Computed values

Q: What does r²SCAN+rVV10 give for W3MoS3Se5 in Pm, monoclinic?
A: The lattice constant a is 5.625 angstrom, the lattice constant b is 3.252 angstrom and the cell parameter along the c axis is 12.99 angstrom.

Q: What does WC give for the (110) surface of Ba2SrCa in P4mm (16.9 Å film)?
A: The surface formation energy is 0.6 J/m^2.

Q: What does PBEsol give for CsPdTe in C2/m, monoclinic?
A: The mean density of states in a window of roughly ±0.2 eV centred on EF is 0.407 states/eV per atom, the G_VRH is 7.39 GPa, the VRH-averaged elastic modulus E is 18.78 GPa, the Poisson's ratio (Voigt–Reuss–Hill average) is 0.271, the polycrystalline longitudinal sound velocity is 1.997 km s⁻¹ and the transverse wave speed cT in a polycrystalline solid is 1.120 km s⁻¹.

Task: estimate the r²SCAN+D3(BJ) result for substitutional sulfur on the chlorine site in a sheet of Li2HfCl6 (sublattice concentration 1/24) (remark: doubtful: it includes the strain energy of another functional's geometry).
Answer: energy of substitution 3.1 eV

Q: What does TPSS give for Pt4Ag2SeS5 in Cm, monoclinic?
A: The calculated energy gap is 0.2 eV.

Task: estimate the r²SCAN+rVV10 result for the (11-20) surface of Ta2MoCrN4 in P-6m2, hexagonal (5.7 Å thick layer).
Answer: work function φ 4.0 eV

Task: estimate the r²SCAN result for neutral lithium at an interstitial site in Na3Mg2BiO6 in C2/m, monoclinic (calculated in a cell of 36 atoms).
Answer: total spin moment ms of the cell 0.997 Bohr magnetons and largest on-site spin moment 0.149 Bohr magnetons

Q: What does r²SCAN+rVV10 give for substitutional manganese on the tin site in stannite-type Cu2HgSnTe4 (sublattice concentration 1/4) (remark: doubtful: the moment doesn't fit the electron count, so bands are partly filled on this k-mesh)?
A: The total spin moment ms of the cell is 3.815 Bohr magnetons and the largest on-site spin moment is 4.277 Bohr magnetons.

Task: estimate the r²SCAN+D3(BJ) result for substitutional antimony on the selenium site (next to 3 Mo) in NbMo3S4Se4 in Pmm2, orthorhombic (sublattice concentration 1/8).
Answer: energy of substitution 2.0 eV

Q: What does r²SCAN give for the (1 1 0) surface of CaY2Pd in P4/mmm, tetragonal (7.5 Å thick layer)?
A: The mean density of states in a window of roughly ±0.2 eV centred on EF is 0.906 states/eV per atom.

Q: What does r²SCAN give for substitutional platinum on the copper site in stannite Cu2HgGeS4 (10% Pt doping)?
A: The lattice constant a is 5.533 angstrom, the cell parameter along the c axis is 10.48 angstrom and the relative change in volume per atom is 0.762 %.

Task: estimate the r²SCAN result for MgBePb2P4 in I-4, tetragonal.
Answer: harmonic mean of the directional hole effective masses 0.172 m0, G_VRH 33.62 GPa, VRH-averaged elastic modulus E 85.39 GPa, single-crystal elastic constant C11 88.02 GPa, single-crystal elastic constant C12 47.94 GPa and single-crystal elastic constant C13 46.38 GPa

Task: estimate the SevenNet-0 (machine-learned potential) result for a neutral oxygen monovacancy (site 5 of 5) in Lu2Si2O7 in P2_1/m, monoclinic (44-atom simulation cell, with respect to the elemental phases).
Answer: E_form 6.3 eV

Q: What does HSEsol give for LaPd4Zn7Ga in Cm, monoclinic (near configuration) (remark: doubtful: it includes the strain energy of another functional's geometry)?
A: The E(pair) − E(isolated defects) is -0.089 eV.

Task: estimate the HSE06 result for the (0 1 0) surface of SrCa5Se6 in C2/m, monoclinic (6.3 Å thick layer).
Answer: surface formation energy 0.9 J/m^2

Q: What does PBEsol give for Au2SnBi in Pmmn, orthorhombic?
A: The mean density of states in a window of roughly ±0.2 eV centred on EF is 0.406 states/eV per atom.

Q: What does r²SCAN+D3(BJ) give for a neutral hafnium self-interstitial in Hf3PtSe8 in P-3m1, trigonal (36-atom simulation cell, with respect to the elemental phases)?
A: The E_form is -0.6 eV.

Q: What does HSE06 give for substitutional yttrium on the lanthanum site (3-fold site) in LaB2C in R-3m, rhombohedral (sublattice concentration 1/6)?
A: The mean density of states in a window of roughly ±0.4 eV centred on EF is 0.214 states/eV per atom.

Q: What does PBEsol give for the (1 0 1) surface of Ti4FeRh in P4/mmm, tetragonal (5.7 Å thick layer)?
A: The surface formation energy is 2.4 J/m^2.

Q: What does MACE-MPA-0 (machine-learned potential) give for a neutral cesium monovacancy in Cs2Li2ThSe4 in C2/m, monoclinic (27-atom simulation cell, with respect to the elemental phases)?
A: The E_form is 1.9 eV.

Q: What does r²SCAN give for NiPd3Al4Pb4 in P-43m, cubic?
A: The average volume per atom is 21 Å^3/atom.

Q: What does r²SCAN give for HfZr2TiN4 in P3m1, trigonal?
A: The average volume per atom is 11 Å^3/atom.

Task: estimate the BEEF-vdW result for La5NO2S4 in C2/m, monoclinic (remark: doubtful: it includes the strain energy of another functional's geometry).
Answer: formation energy from the elements -2.6 eV atom⁻¹

Task: estimate the PBEsol result for substitutional indium on the lead site (site 2 of 4) in ordered PbS0.125Te0.875 in P-1, triclinic (sublattice concentration 1/16).
Answer: energy of substitution 0.4 eV

Task: estimate the r²SCAN result for a neutral F interstitial in Mg3Zn4S7 in Cm (42-atom cell).
Answer: largest host-atom relaxation distance 0.343 angstrom

Task: estimate the r²SCAN result for the (1 0 0) surface of Na3TaS4 in I-42m, tetragonal (6.2 Å thick layer).
Answer: electron affinity 2.6 eV

Task: estimate the r²SCAN result for Ca3YPt4 in I4/mmm.
Answer: mean density of states in a window of roughly ±0.4 eV centred on EF 0.291 states/eV per atom

Q: What does HSE06 give for ZrIrP in Pnma, orthorhombic (remark: doubtful: it includes the strain energy of another functional's geometry)?
A: The formation energy from the elements is -1.4 eV atom⁻¹.

Task: estimate the mTASK result for Ba2HoSbO6 in Fm-3m, cubic (remark: not the ground state).
Answer: largest on-site spin moment 3.870 Bohr magnetons

Task: estimate the MVS result for P substituting for C (site 1 of 2) in Hf5C4O in C2/m (1 in 12).
Answer: mean density of states in a window of roughly ±0.4 eV centred on EF 0.204 states/eV per atom

Task: estimate the PBEsol result for substitutional antimony on the silicon site (site 1 of 2) in Hf5Si4 in P4_12_12, tetragonal (sublattice concentration 1/16).
Answer: mean density of states in a window of roughly ±0.4 eV centred on EF 0.486 states/eV per atom

Q: What does optB88-vdW give for a (001)-oriented film of TaPt2 (thickness ≈ 8 Å, indexed as {11-20} in the underlying hexagonal cell)?
A: The work function φ is 4.5 eV.